{"compound": "Ru(0001) bearing 1.0 terrace Br per nm²", "system": "etch step *Ru + *Br → RuBr(g) (the Ru is an adatom, and takes Br from the terrace), 1.01 nm² cell", "method": "r2SCAN+rVV10", "remark": "a structure isn't fully relaxed", "Bader charge of the reacting Br atom at the transition state [e]": -0.44}
{"compound": "Ag(111) bearing 3.5 terrace Br per nm²", "system": "etch step *AgBr + *Br → AgBr2(g) (the Ag is an adatom, and takes Br from the terrace), 1.15 nm² cell", "method": "r2SCAN+rVV10", "Bader charge of the reacting Br atom at the transition state [e]": -0.46}
{"compound": "Mo(110) bearing 0.9 terrace Br per nm²", "system": "etch step *MoBr2 + *Br → MoBr3(g) (the Mo is an adatom, and takes Br from the terrace), 1.12 nm² cell", "method": "r2SCAN+rVV10", "remark": "other bonds change too; the saddle may be that of another motion", "Bader charge of the reacting Br atom at the transition state [e]": -0.58}
{"compound": "Cu(111) bearing 1.1 terrace Br per nm²", "system": "etch step *CuBr + *Br → CuBr2(g) (the Cu is an adatom, and takes Br from the terrace), 0.88 nm² cell", "method": "r2SCAN+rVV10", "Bader charge of the reacting Br atom at the transition state [e]": -0.46}
{"compound": "Au(111) with 3.4 Br per nm² on its terrace", "system": "etch step *AuBr + *Br → AuBr2(g) (the Au is an adatom, and takes Br from the terrace), 1.16 nm² cell", "method": "r2SCAN+rVV10", "Bader charge of the reacting Br atom at the transition state [e]": -0.33}
{"compound": "Pt(111) bearing 0.9 terrace Br per nm²", "system": "etch step *Pt + *Br → PtBr(g) (the Pt is an adatom, and takes Br from the terrace), 1.07 nm² cell", "method": "r2SCAN+rVV10", "remark": "its electronic state is in doubt; the saddle may be that of another motion", "Bader charge of the reacting Br atom at the transition state [e]": -0.27}